First-principles data

Crystal, Space group, Method, Remark, Result, measured
SrCr2O4, Pmmn, r2SCAN, -, maximum local moment m_max 2.38 Bohr magnetons; magnetization 0.00 T; magnetic energy difference ΔE = E_other − EFM (lowest-energy other order) -45 meV per magnetic atom, -
AgHCl3, #62, r2SCAN, -, maximum local moment m_max 0.21 Bohr magnetons; magnetization 0.00 T; absolute spin polarisation at the Fermi level 0.0 %; magnetic energy difference ΔE = E_other − EFM (lowest-energy other order) -7.1 meV per magnetic atom, -
CaMn3O6, R3, r²SCAN+U, -, maximum local moment m_max 4.04 Bohr magnetons; magnetization 0.54 T; magnetic energy difference ΔE = E_other − EFM (lowest-energy other order) -5 meV per magnetic atom, -
Tl2NiCoCl6, #26, r²SCAN+U+rVV10, -, maximum local moment m_max 2.65 Bohr magnetons; magnetization 0.00 T; magnetic energy difference ΔE = E_other − EFM (lowest-energy other order) -8 meV per magnetic atom, -
K2WTcO6, #123, r2SCAN, -, maximum local moment m_max 1.28 Bohr magnetons; magnetization 0.00 T; magnetic energy difference ΔE = E_other − EFM (lowest-energy other order) -340.3 meV per magnetic atom, -
Ba3Sr4V2O11, #139, r²SCAN+U+rVV10, -, maximum local moment m_max 0.76 Bohr magnetons; magnetization 0.00 T; magnetic energy difference ΔE = E_other − EFM (lowest-energy other order) -68.3 meV per magnetic atom, -
iron(II) molybdate, #113, r²SCAN+U, -, maximum local moment m_max 3.95 Bohr magnetons; magnetization 0.00 T; magnetic energy difference ΔE = E_other − EFM (lowest-energy other order) -107 meV per magnetic atom, -
NiCrO3, #155, r²SCAN+rVV10, -, maximum local moment m_max 2.08 Bohr magnetons; magnetization 1.00 T; absolute spin polarisation at the Fermi level 100 %; magnetic energy difference ΔE = E_other − EFM (lowest-energy other order) 6.3 meV per magnetic atom, -
α-chromium(III) phosphate, -, r²SCAN+U, -, maximum local moment m_max 2.44 Bohr magnetons; magnetization 0.00 T; magnetic energy difference ΔE = E_other − EFM (lowest-energy other order) -7 meV per magnetic atom, "CrPO4 (β, CrVO4 type, Cmcm): ordered moment 2.5 μB (for Cr, neutron diffraction)"
lead manganite, #166, r²SCAN+U, -, maximum local moment m_max 2.58 Bohr magnetons; magnetization 0.52 T; magnetic energy difference ΔE = E_other − EFM (lowest-energy other order) 3 meV per magnetic atom, -
Cr2OCl2, #15, r²SCAN+U, -, maximum local moment m_max 3.08 Bohr magnetons; magnetization 0.00 T; magnetic energy difference ΔE = E_other − EFM (lowest-energy other order) -65 meV per magnetic atom, -
MnNi, #62, r2SCAN, -, maximum local moment m_max 3.58 Bohr magnetons; magnetization 0.00 T; absolute spin polarisation at the Fermi level 0.0 %; magnetic energy difference ΔE = E_other − EFM (lowest-energy other order) -174 meV per magnetic atom, -
Fe2MnGa, #123, r2SCAN, -, maximum local moment m_max 3.16 Bohr magnetons; magnetization 1.88 T; absolute spin polarisation at the Fermi level 68 %; magnetic energy difference ΔE = E_other − EFM (lowest-energy other order) 29 meV per magnetic atom, -
Co2MnS6, #58, PBE, -, maximum local moment m_max 0.50 Bohr magnetons; magnetization 0.09 T; absolute spin polarisation at the Fermi level 62 %; magnetic energy difference ΔE = E_other − EFM (lowest-energy other order) 3 meV per magnetic atom, -
Rb2NiPdF6, #139, r²SCAN+U, -, maximum local moment m_max 1.70 Bohr magnetons; magnetization 0.00 T; magnetic energy difference ΔE = E_other − EFM (lowest-energy other order) -15 meV per magnetic atom, -
K2CrCl4, Cmce, r²SCAN+U, the magnetic order is undecided, maximum local moment m_max 3.46 Bohr magnetons; magnetization 0.24 T; magnetic energy difference ΔE = E_other − EFM (lowest-energy other order) 0.0 meV per magnetic atom, -
Sr4MnO5, #156, r²SCAN+U, -, maximum local moment m_max 3.80 Bohr magnetons; magnetization 0.00 T; magnetic energy difference ΔE = E_other − EFM (lowest-energy other order) -85 meV per magnetic atom, -
Ag2MnGeS4, #82, r2SCAN, -, maximum local moment m_max 4.17 Bohr magnetons; magnetization 0.00 T; magnetic energy difference ΔE = E_other − EFM (lowest-energy other order) -7 meV per magnetic atom, -
KCuFeF6, #9, HSE06, -, maximum local moment m_max 4.08 Bohr magnetons; magnetization 0.00 T; magnetic energy difference ΔE = E_other − EFM (lowest-energy other order) -36 meV per magnetic atom, -
AgF4, Im-3m, PBE, -, maximum local moment m_max 0.10 Bohr magnetons; magnetization 0.04 T; absolute spin polarisation at the Fermi level 81 %; magnetic energy difference ΔE = E_other − EFM (lowest-energy other order) 5 meV per magnetic atom, -
spinel Ni2CoO4, #227, r²SCAN+U, -, maximum local moment m_max 2.72 Bohr magnetons; magnetization 0.17 T; absolute spin polarisation at the Fermi level 100 %; magnetic energy difference ΔE = E_other − EFM (lowest-energy other order) -106 meV per magnetic atom, -
TlReOCl5, #9, r²SCAN+rVV10, -, maximum local moment m_max 0.29 Bohr magnetons; magnetization 0.00 T; magnetic energy difference ΔE = E_other − EFM (lowest-energy other order) -6.1 meV per magnetic atom, -
YVGe, #129, r2SCAN, -, maximum local moment m_max 0.21 Bohr magnetons; magnetization 0.13 T; absolute spin polarisation at the Fermi level 39 %; magnetic energy difference ΔE = E_other − EFM (lowest-energy other order) 5 meV per magnetic atom, -
Mn3Ir4, #65, r2SCAN, -, maximum local moment m_max 3.48 Bohr magnetons; magnetization 0.00 T; absolute spin polarisation at the Fermi level 0.0 %; magnetic energy difference ΔE = E_other − EFM (lowest-energy other order) -306 meV per magnetic atom, -